Task: estimate the DFT (r2SCAN) result for Be on Zr's site in ZrO2 (space group Pca21) (remark: this charge state isn't settled).
Answer: distance from the Be atom to its nearest neighbour, O (charge +3) 1.65 Å, displacement of the Be atom from the lattice site (charge +3) 0.86 Å, distance from the Be atom to its nearest neighbour, O (charge +2) 1.68 Å, displacement of the Be atom from the lattice site (charge +2) 0.73 Å, distance from the Be atom to its nearest neighbour, O (charge +1) 1.60 Å and displacement of the Be atom from the lattice site (charge +1) 0.95 Å

Q: What does hybrid DFT (HSE06) give for Be(Ti) in anatase TiO₂ (space group I4₁/amd) (remark: this charge state isn't settled)?
A: The distance from the Be atom to its nearest neighbour, O (charge +4) is 1.54 Å, the displacement of the Be atom from the lattice site (charge +4) is 0.82 Å, the distance from the Be atom to its nearest neighbour, O (charge +1) is 1.60 Å, the displacement of the Be atom from the lattice site (charge +1) is 0.73 Å, the distance from the Be atom to its nearest neighbour, O (charge -2) is 1.57 Å and the displacement of the Be atom from the lattice site (charge -2) is 0.83 Å.

Task: estimate the DFT (r2SCAN) result for Be(Y) in cubic Y₂O₃ (space group Ia-3) (on the 8a site with 6 O neighbours at a mean 2.28 Å) (remark: this charge state isn't settled).
Answer: distance from the Be atom to its nearest neighbour, O (charge -1) 1.60 Å and displacement of the Be atom from the lattice site (charge -1) 1.05 Å

Q: What does DFT (r2SCAN) give for Be(Si) in Si₂ON₂ (space group Cmc2₁) (remark: this charge state isn't settled)?
A: The distance from the Be atom to its nearest neighbour, O (charge +1) is 1.55 Å and the displacement of the Be atom from the lattice site (charge +1) is 0.03 Å.

Q: What does DD-RSH-CAM give for Be(Hf) in baddeleyite-type HfO₂ (remark: this charge state isn't settled)?
A: The distance from the Be atom to its nearest neighbour, O (charge +2) is 1.65 Å, the displacement of the Be atom from the lattice site (charge +2) is 0.84 Å, the distance from the Be atom to its nearest neighbour, O (charge +1) is 1.57 Å, the displacement of the Be atom from the lattice site (charge +1) is 1.03 Å, the distance from the Be atom to its nearest neighbour, O (charge -2) is 1.54 Å and the displacement of the Be atom from the lattice site (charge -2) is 1.04 Å.

Q: What does hybrid DFT (HSE06) give for Be on Al's site in α-Al2O3 (space group R-3c) (remark: this charge state isn't settled)?
A: The distance from the Be atom to its nearest neighbour, O (charge +3) is 1.56 Å, the displacement of the Be atom from the lattice site (charge +3) is 0.77 Å, the distance from the Be atom to its nearest neighbour, O (charge +1) is 1.61 Å, the displacement of the Be atom from the lattice site (charge +1) is 0.52 Å, the distance from the Be atom to its nearest neighbour, O (charge 0) is 1.59 Å and the displacement of the Be atom from the lattice site (charge 0) is 0.67 Å.

Q: What does DFT (r2SCAN) give for Be(In) in ZnInGaO₄ (space group R3m)?
A: The distance from the Be atom to its nearest neighbour, O (charge 0) is 1.62 Å, the displacement of the Be atom from the lattice site (charge 0) is 0.84 Å, the distance from the Be atom to its nearest neighbour, O (charge -1) is 1.65 Å and the displacement of the Be atom from the lattice site (charge -1) is 0.75 Å.

Task: estimate the DD-RSH-CAM result for Be(Zn) in zincite (ZnO).
Answer: distance from the Be atom to its nearest neighbour, O (charge +2) 1.58 Å, displacement of the Be atom from the lattice site (charge +2) 0.31 Å, distance from the Be atom to its nearest neighbour, O (charge 0) 1.70 Å and displacement of the Be atom from the lattice site (charge 0) 0.02 Å